We ran r2SCAN+rVV10 on adsorbed CF on bare W(110) (molecular adsorption, coverage 0.88 nm⁻²) and found that its shortest C(adsorbate)-W(surface) bond length is 2.09 Å and its largest Δr(C–F) upon adsorption is 0.085 Å.